compound & symmetry & system & theory & result \\
\hline
MoRh & P4/mmm & - & r²SCAN & unit-cell parameter a 2.727 Å; cell length c 3.894 Å; ρ$_{calc}$ 11.40 g cm⁻³; mean nearest-neighbor separation 2.727 Å; average distance between Rh and its 12 nearest neighbours 2.736 Å \\
Ga$_{3}$InSTe$_{3}$ & P3m1 & (0001) plane strained biaxially by +2% & r²SCAN+D3(BJ) & unit-cell parameter a 4.107 Å; cell length c 16.58 Å; ρ$_{calc}$ 5.066 g cm⁻³; mean nearest-neighbor separation 2.583 Å; min. S–1NN distance 2.580 Å; longest center-to-vertex distance in the S coordination polyhedron 2.580 Å \\